r2SCAN+rVV10+SOC gives In4AlP2Sb3 [Cm] (remark: doubtful: it includes the strain energy of another functional's geometry) a formation energy of -0.25 eV per atom.

r2SCAN+rVV10 predicts that GeBiSbTe4 [Cm] (remark: doubtful: it includes the strain energy of another functional's geometry) has a formation energy of -0.13 eV per atom.

DFT (PBEsol) gives Al3Ag4 [#12] a formation energy of -0.09 eV per atom.

HSE06 hybrid DFT gives Pt2CoRh [#166] (remark: doubtful: it includes the strain energy of another functional's geometry) a formation energy of -0.20 eV per atom.

DFT-LDA predicts that PtIr2 [#63] (remark: doubtful: it includes the strain energy of another functional's geometry) has a formation energy of 0.07 eV per atom.

HSE06 hybrid DFT predicts that Mo2IrNiGe2 [P-4m2] (remark: doubtful: it includes the strain energy of another functional's geometry) has a formation energy of -0.06 eV per atom.

PET-OMAD-S (machine-learned potential) gives SnGe4C [#119] a formation energy of 0.45 eV per atom.

DFT (PBEsol) gives GaPd2MgSr [#119] a formation energy of -0.62 eV per atom.

PET-OMat-S+D3(BJ) (machine-learned potential) gives copper(I) dicyanamide [#63] a formation energy of 0.26 eV per atom.

DFT (PBEsol) predicts that PtZrGe [#62] has a formation energy of -1.06 eV per atom.

SOGGA gives Cs4HBr3 [Cmmm] (remark: doubtful: it includes the strain energy of another functional's geometry) a formation energy of -1.41 eV per atom.

HSE06 hybrid DFT gives Ni3Pd [#166] (remark: doubtful: it includes the strain energy of another functional's geometry) a formation energy of -0.11 eV per atom.